formula	symmetry	system	functional	remark	result
gas-phase reaction Cu(iPr-fmd)2 → Cu(iPr-fmd) + iPr-fmd	-	iPr-fmd: N,N'-diisopropylformamidinato	a collision-limit estimate on PBE0-D3(BJ)	not checked against measurements	log10 of an upper bound on the high-pressure rate constant in s⁻¹ (200 °C) -8.8; log10 of an upper bound on the high-pressure rate constant in s⁻¹ (300 °C) -3.5; log10 of an upper bound on the high-pressure rate constant in s⁻¹ (400 °C) 0.1
the aqueous equilibrium [BiF(H2O)7]²⁺ ⇌ [BiF(OH)(H2O)3]⁺ + 3 H2O + H⁺	-	-	ωB97M-V/SMD//B3LYP-D4 with no outer waters and a literature proton hydration energy	this method missed its lab check; the method's mean absolute error on like measurements is 4.1 log units	pKa at 25 °C -3.1; standard Gibbs energy of reaction at 25 °C -17.9 kJ/mol
bare a-InGaZnO4	-	C atom (in C6H18N3Si; bonded to 3 H and N; C-N 1.45 Å; one of 5 alike) of reacted SiH(NMe2)3 (split into C6H18N3Si (on O and Zn) and H (on Ga)), adsorption density 0.86 nm⁻²	r²SCAN ΔSCF on r²SCAN+rVV10 geometries	not checked against measurements; one small patch, and a learned potential made the glass; other products may be lower	core-level C 1s binding-energy shift (relative to C bonded to 3 H and N in gaseous SiH(NMe2)3) 0.60 eV; initial-state part of the C 1s shift (relative to C bonded to 3 H and N in gaseous SiH(NMe2)3) 1.36 eV; final-state (screening) part of the C 1s shift (relative to C bonded to 3 H and N in gaseous SiH(NMe2)3) -0.76 eV
gaseous In(allyl)Me⁺	-	singlet, cation of: (allyl)(methyl)indium	ωB97X-D3(BJ)	-	zero-point energy 2.895 eV
BaCuAs	No. 194	r2SCAN-optimized geometry	PBEsol	without dispersion, so weakly bound layers or chains may lie too far apart; it has a gap, or nearly one, in some functional, so may be no metal	ballistic conductance per area (across the (0001) plane) 0.0432 ×10¹⁵ S/m²; ballistic conductance per area (across the (10-10) plane) 0.0719 ×10¹⁵ S/m²; ballistic conductance per area (across the (11-20) plane) 0.0720 ×10¹⁵ S/m²; ballistic conductance per area (across the (10-11) plane) 0.0692 ×10¹⁵ S/m²
Ce-doped m-HfO2 (P21/c), 6.25 cat% Ce	-	coherent with the (001) plane of the polar phase at +2% biaxial strain, in its own most stable orientation, one SQS supercell (Hf30Ce2O64)	r²SCAN+rVV10	not checked against measurements	energy relative to the polar Pca21 film -60.7 meV per formula unit
LiPt3B	No. 189	r2SCAN-optimized geometry	r²SCAN+SOC	-	mean Fermi velocity 6.58 ×10⁵ m/s
ferroelectric orthorhombic HfO2	-	Li(Hf) defect, chemical potentials referenced to the elemental phases	r²SCAN with HSE06 band edges	not checked against measurements	formation energy with Fermi level in mid gap 6.25 eV; most stable charge with Fermi level in mid gap -3 e